First-principles data

At the r2SCAN level, ordered Cd0.5Zn0.5Te (P-4m2) shows a density of 5.656 g/cm³, a mean distance to the nearest neighbour of 2.707 Å, a lattice constant a of 4.461 Å, a lattice constant c of 6.386 Å and a shortest distance from Cd to another atom of 2.821 Å.